Simulation summary

monoclinic In$_{5}$N$_{2}$As$_{3}$ (Cm, No. 8) by HISS -> electronic DOS in a window of about ±0.4 eV centered on the Fermi energy 0.018 states/eV per atom
orthorhombic Si$_{2}$CGe (Pmm2, No. 25) by DFT-PBEsol -> electronic DOS in a window of about ±0.4 eV centered on the Fermi energy 0.170 states/eV per atom
tetragonal AgSn$_{2}$ (I4/mmm, No. 139), $\mathrm{Pb_{Sn}}$, 1 in 18 by DFT-PBEsol (remark: doubtful: it relaxed to a cell whose proportions differ from the given one's by over 8%) -> electronic DOS in a window of about ±0.4 eV centered on the Fermi energy 0.392 states/eV per atom
monoclinic Ni$_{4}$AuAgIn$_{6}$ (P2/m, No. 10), $\mathrm{Ag_{Ni}}^{×}$ (site 3 of 4), 36-atom cell by r2SCAN+rVV10 -> electronic DOS in a window of about ±0.4 eV centered on the Fermi energy 0.413 states/eV per atom